{"formula": "AlZr₃", "sg": "Pm3̄m, #221", "case": "vacancy on the aluminum sublattice", "xc": "RPBE + dilute-defect thermodynamics", "remark": "not checked against measurements", "effective formation energy at low temperature (stoichiometric crystal) [eV]": 2.13}
{"formula": "YAl₂", "sg": "Fd3̄m, #227", "case": "vacancy on the yttrium sublattice", "xc": "r2SCAN + dilute-defect thermodynamics", "remark": "not checked against measurements", "effective formation energy at low temperature (stoichiometric crystal) [eV]": 1.76}
{"formula": "TiAl₂", "sg": "Cmmm, #65", "case": "vacancy on the aluminum sublattice, Al(4j), setting with a < b", "xc": "PBEsol + dilute-defect thermodynamics", "remark": "not checked against measurements", "effective formation energy at low temperature (stoichiometric crystal) [eV]": 2.28}
{"formula": "Al₃Cu₂", "sg": "P3̄m1, #164", "case": "vacancy on the aluminum sublattice, Al sublattice, 2d sites", "xc": "r2SCAN + dilute-defect thermodynamics", "remark": "not checked against measurements", "effective formation energy at low temperature (stoichiometric crystal) [eV]": 0.84}